r²SCAN+rVV10 run on TlCl (Cmcm) finished: energy of formation = -1.19 eV/atom; vs lab value: TlCl (Pm-3m): formation enthalpy -204.1 kJ/mol (298 K)
r2SCAN meta-GGA run on AlGa4ScSb6 (P3m1) finished: energy of formation = -0.28 eV/atom
HSE06 hybrid DFT run on Au2Sr (Fd-3m) (remark: doubtful: it includes the strain energy of another functional's geometry) finished: energy of formation = -0.53 eV/atom
DFT (PBEsol) run on Ga3Sc4N7 (R3m) finished: energy of formation = -1.23 eV/atom